Calculated properties

r²SCAN+rVV10 predicts that RuCp2 adsorbed on bare θ-TaN(0001), ending in Ta (coverage 1.12 per nm², intact) (remark: the program warned about an electronic state; partly dissociated, with a bond stretched by over 18%; the surface is metastable, as it has a lower form) has a minimum H-Ta distance between adsorbate H and surface Ta of 2.24 Å, a largest Ru-C bond length change, adsorbed minus free molecule of 2.373 Å, a largest Δr(C–C) upon adsorption of 0.141 Å and a largest C-H bond length change, adsorbed minus free molecule of 0.042 Å.